{"formula": "reaction HfHCpCl* → HfH(Cp)* + Cl* on Hf/N-terminated HfN(100)", "xc": "r2SCAN+rVV10//rev-vdW-DF2", "remark": "the same calculation in rev-vdW-DF2 missed its lab check", "activation energy from the adsorbed reactant [eV]": 0.89}